Calculated properties

Within r2SCAN+U, a (100)-oriented surface of orthorhombic neodymium orthoferrite (remark: with the H2O split) is found to have an adsorption energy of H2O on a metal or metalloid ion of -1.77 eV and an adsorption energy of CO on a metal or metalloid ion less that of H2O of 1.36 eV.